Formula & Symmetry & System & Functional & Remark & Surface energy [J/m²] \\
\hline
trigonal Ag$_{2}$CaS$_{2}$ & P$\bar{3}$m1 & (11$\bar{2}$0) face, t$_{film}$ = 8.3 Å & HISS & doubtful: it includes the strain energy of another functional's geometry & 0.64 \\
tetragonal Hf$_{8}$Sn & I4/mmm & (110) face, t$_{film}$ = 13.4 Å & PET-OMat-S (machine-learned potential) & - & 1.75 \\
orthorhombic Mg$_{3}$N$_{3}$W & Cmcm & (001) face, t$_{film}$ = 4.4 Å & hybrid DFT (HSE06) & doubtful: it includes the strain energy of another functional's geometry & 0.99 \\
orthorhombic CdHg$_{4}$STe$_{4}$ & Imm2 & (100) face, t$_{film}$ = 4.5 Å & DFT-PBEsol & - & 0.16 \\
tetragonal C$_{3}$HfNbTi & I4mm & (110) face, t$_{film}$ = 8.9 Å & DFT-PBEsol & - & 1.71 \\
TiPdZnAl & F-43m & (110) surface, 6.5 Å film & DFT-PBEsol & - & 1.58 \\
tetragonal ScTe$_{4}$ & P4/mcc & (101) face, t$_{film}$ = 9.7 Å & r2SCAN+SOC & doubtful: it includes the strain energy of another functional's geometry & 0.23 \\
monoclinic CuNi$_{3}$ & C2/m & (010) face, t$_{film}$ = 3.7 Å & hybrid DFT (HSE06) & doubtful: it includes the strain energy of another functional's geometry & 1.46 \\
Pt4CuGa & C2/m & (100) surface, 22.0 Å film & DFT (r2SCAN) & - & 1.78 \\
cubic CrV & Fd$\bar{3}$m & (111) face, t$_{film}$ = 13.3 Å & SevenNet-0 (machine-learned potential) & - & 3.13 \\
Cr3Fe3GeAs2 & P-62m & (10-10) surface, 10.2 Å film & DFT-PBEsol & - & 2.12 \\
tetragonal SnTiZr & I4/mmm & (100) face, t$_{film}$ = 7.9 Å & PET-OMat-S (machine-learned potential) & - & 1.69 \\